r²SCAN gives Sc3Hf2NbN6 [C2/m] an ε2 at 3 eV excluding the intraband (Drude) term of 2.1 and an ε2 at 5 eV excluding the intraband (Drude) term of 5.6.
r²SCAN predicts that Ta6W5Mn intermetallic [Immm] has a tantalum 5d occupation number per atom of 4.0, a Ta 5d-band center vs. EF (occupied states) of -2.25 eV, a tungsten 5d occupation number per atom of 5.1, a W 5d-band center vs. EF (occupied states) of -2.12 eV, a manganese 3d occupation number per atom of 5.6 and a Mn 3d-band center vs. EF (occupied states) of -2.38 eV.